diffusion of the Cu self-interstitial along the Σ5 (310)[001] symmetric tilt grain boundary in θ-CuAl2
functional: r2SCAN meta-GGA
remark: not checked against measurements
barrier height for diffusive migration along [001]: 1.19 eV
barrier height for diffusive migration along [1-30]: 1.79 eV
minimum migration barrier over directions, relative to the bulk value: 0.44 eV
migration barrier in the easiest direction minus the bulk's, plus the segregation energy: -0.64 eV

diffusion of the interstitial H along the coincidence interface of tetragonal WSi2(110) with Ta-terminated WC-type TaN(0001), matched at 4:9 surface cells, rotated by 0.2°, TaN strained by 3.1% and 2.3%
functional: GGA-PBEsol
remark: the same calculation in r2SCAN missed its lab check; an idealized interface
barrier height for diffusive migration along [-111]: 0.66 eV
migration energy barrier for the in-plane direction perpendicular to [-111]: 0.66 eV
minimum migration barrier over directions, relative to the bulk value: 0.28 eV
migration barrier in the easiest direction minus the bulk's, plus the segregation energy: -1.06 eV

cubic CaF2, interstitial nitrogen (N_i) diffusion, path: the lowest for long-range travel, charge +1
functional: GGA-PBEsol
remark: not checked against measurements
diffusion energy barrier: 0.59 eV
volume of migration, defined as +∂Em/∂p: -0.4 Å^3

cubic TiRu in Pm-3m, #221, tantalum diffusion by exchange with a vacancy, starting from Ta on Ru's site and a vacancy of Ru, whose lowest pair has Ta moved to Ti's site
functional: PBEsol on r2SCAN geometries
remark: not checked against measurements; an upper bound; activation energies built on it missed their lab check
barrier to long-range 3D migration: 3.71 eV
highest saddle-point energy for solute jumps, relative to the most stable solute–vacancy pair: 1.88 eV

diffusion of the pair of substitutional Cu and a vacancy on Ta sites along the (0001) twin boundary in WC-type TaN
functional: r2SCAN meta-GGA
remark: not checked against measurements
barrier height for diffusive migration along [11-20]: 3.00 eV
barrier height for diffusive migration along [-1100]: 3.00 eV

sphalerite (ZnS), migration of the In_Zn–V_Zn pair, path: the lowest for long-range travel, charge -1
functional: r2SCAN meta-GGA
remark: not checked against measurements
diffusion energy barrier: 1.41 eV

TiC in Fm-3m, Fe migration by the vacancy mechanism, on C's site, paired with a vacancy of C
functional: r2SCAN meta-GGA
remark: not checked against measurements; a lower path may be missing; activation energies built on it missed their lab check
barrier to long-range 3D migration: 2.24 eV
highest saddle-point energy for solute jumps, relative to the most stable solute–vacancy pair: 2.24 eV

diffusion of the pair of substitutional S and a vacancy on Sc sites along the Σ5 (310)[001] symmetric tilt grain boundary in L12 Al3Sc
functional: RPBE
remark: not checked against measurements; a path might leave an antisite behind; a lower path may exist
barrier height for diffusive migration along [1-30]: 3.28 eV

cubic AlRh in Pm-3m, #221, yttrium diffusion by exchange with a vacancy, on Al's site, paired with a vacancy of Al
functional: r2SCAN meta-GGA
remark: not checked against measurements; an upper bound; activation energies built on it missed their lab check
barrier to long-range 3D migration: 2.03 eV
highest saddle-point energy for solute jumps, relative to the most stable solute–vacancy pair: 1.48 eV

hexagonal Ti5Si3 in P6_3/mcm, #193, niobium diffusion by exchange with a vacancy, on Ti's site, paired with a vacancy of Ti
functional: PBEsol on r2SCAN geometries
remark: not checked against measurements; activation energies built on it missed their lab check
energy barrier for migration parallel to [001]: 3.08 eV
Em (3D), upper bound: 3.63 eV
highest saddle-point energy for solute jumps, relative to the most stable solute–vacancy pair: 1.89 eV

diffusion of the interstitial H in bulk C54 TiSi2
functional: r2SCAN meta-GGA
remark: this method missed its lab check
energy barrier for migration: 0.39 eV

cubic NiSi2 in Fm-3m, #225, potassium diffusion by exchange with a vacancy, on Si's site, paired with a vacancy of Si
functional: optB86b-vdW on r2SCAN geometries
remark: not checked against measurements; activation energies built on it missed their lab check
barrier to long-range 3D migration: 2.17 eV
highest saddle-point energy for solute jumps, relative to the most stable solute–vacancy pair: 2.17 eV

Ni2Si in Pnma, Sn migration by the vacancy mechanism, on Ni's site, paired with a vacancy of Ni, axes b < a < c
functional: PBEsol on r2SCAN geometries
remark: not checked against measurements; an upper bound; activation energies built on it missed their lab check
energy barrier for migration parallel to [010]: 1.54 eV
upper-bound migration barrier for diffusion in the (001) plane: 1.54 eV
Em (3D), upper bound: 1.66 eV
highest saddle-point energy for solute jumps, relative to the most stable solute–vacancy pair: 1.17 eV

cubic RuSi in Pm-3m, #221, osmium diffusion by exchange with a vacancy, starting from Os on Si's site and a vacancy of Si, whose lowest pair has Os moved to Ru's site
functional: PBEsol on r2SCAN geometries
remark: not checked against measurements; activation energies built on it missed their lab check
barrier to long-range 3D migration: 1.95 eV
highest saddle-point energy for solute jumps, relative to the most stable solute–vacancy pair: 1.95 eV

trigonal Al3Ni2 in P-3m1, #164, rhodium diffusion by exchange with a vacancy, on Al's site, paired with a vacancy of Al
functional: PBEsol on r2SCAN geometries
remark: not checked against measurements; activation energies built on it missed their lab check
migration energy in the (001) plane: 1.47 eV
Em (3D), upper bound: 1.75 eV
highest saddle-point energy for solute jumps, relative to the most stable solute–vacancy pair: 1.52 eV

WSi2 in I4/mmm, Pd migration by the vacancy mechanism, on W's site, paired with a vacancy of W
functional: PBEsol on r2SCAN geometries
remark: not checked against measurements; an upper bound; activation energies built on it missed their lab check
migration energy in the (001) plane: 6.74 eV
Em (3D), upper bound: 7.72 eV
highest saddle-point energy for solute jumps, relative to the most stable solute–vacancy pair: 3.08 eV